DFT results

According to DFT-r2SCAN, NiS6Ta3 [P6322, no. 182] has a density of states within about 0.4 eV of the Fermi level of 0.358 states/eV per atom, a spin polarisation near the Fermi level of 7.64 % and a largest spin moment on one atom of 1.173 μB.

At the DFT-PBEsol level, MoSiZr [Fmmm, no. 69] shows a density of states within about 0.4 eV of the Fermi level of 0.585 states/eV per atom.

According to OFR2, an Au-for-Pt substitution (Au(Pt)) (site 4 of 5) in Pd3Pt12Ru [P4/mmm, no. 123] (1/24 substitution) has a density of states within about 0.4 eV of the Fermi level of 1.485 states/eV per atom.

According to HSE12, Au4Cu [I4/mmm, no. 139] (remark: doubtful) has a density of states within about 0.4 eV of the Fermi level of 0.201 states/eV per atom.

According to DFT-HSE06, a neutral In vacancy (V(In)) in AgAuIn [I4mm, no. 107] (supercell of 27 atoms) has a density of states within about 0.4 eV of the Fermi level of 0.281 states/eV per atom.

At the DFT-HSE06 level, Al4NbZr [F-43m, no. 216] shows a density of states within about 0.4 eV of the Fermi level of 0.337 states/eV per atom.

At the TM level, A15 V3Sn [Pm-3n] shows a density of states within about 0.4 eV of the Fermi level of 1.335 states/eV per atom.

At the DFT-r2SCAN level, a neutral Ca vacancy (V(Ca)) (13-fold site) in Ca3Cu4Si2 [C2/m, no. 12] (supercell of 27 atoms) shows a density of states within about 0.4 eV of the Fermi level of 0.431 states/eV per atom.

At the HSE03 level, a neutral W vacancy (V(W)) (site 2 of 2) in NbS3Se3W2 [P3m1, no. 156] (supercell of 36 atoms) (remark: doubtful: the cells may differ in a second way, such as a distortion that only some of them made, so their differences needn't come from the stated change) shows a density of states within about 0.4 eV of the Fermi level of 0.388 states/eV per atom.

At the r2SCAN+SOC level, a neutral Pd vacancy (V(Pd)) in Cu6PdRh [P4/mmm, no. 123] (supercell of 32 atoms) shows a density of states within about 0.4 eV of the Fermi level of 0.642 states/eV per atom.

According to PBEsol+D3(BJ), Al5Ga [P-3m1, no. 164] has a density of states within about 0.4 eV of the Fermi level of 0.408 states/eV per atom.

At the DFT-PBEsol level, a Te-for-S substitution (Te(S)) (4-fold site) in trivanadium tetrasulfide (V3S4) [P63/m, no. 176] (1/16 substitution) shows a density of states within about 0.4 eV of the Fermi level of 0.584 states/eV per atom.